IrRhPd [P-3m1], (10-10) surface, 4.7 Å film by r²SCAN+SOC => workfunction 5.15 eV
(0001) PtRh2 surface [P-3m1], film thickness 6.6 Å by optB86b-vdW => workfunction 5.36 eV
Al6PdLa2, (10-10) slab, thickness t ≈ 10 Å (ordered-cell indices), Zn substitution at the outermost Al sites by DFT-HSE06 => workfunction 2.92 eV
(010) Ag2GeSbS4 surface [Pmn21], film thickness 12.0 Å by r²SCAN+D3(BJ)-ATM (remark: doubtful) => workfunction 4.78 eV
(10-11) Hg2Yb surface [P6/mmm], film thickness 10.6 Å by GAM => workfunction 3.38 eV
(100) CuNiRhTa surface [I-4m2], film thickness 5.7 Å by DFT-PBEsol => workfunction 4.66 eV
(001) C54 TiGe2 surface, film thickness 6.5 Å by DFT (LDA) => workfunction 4.32 eV
SmNi2Ge2 [I4/mmm], (100) surface, 4.1 Å film by DFT-PBEsol => workfunction 3.97 eV